{"compound": "F2 O1 Ru1 (0 0 1) surface", "space_group": "Immm, no. 71", "system": "top layer F, then RuO", "method": "r2SCAN+rVV10", "m_loc of the uppermost Ru sites [Bohr magnetons]": 0.55}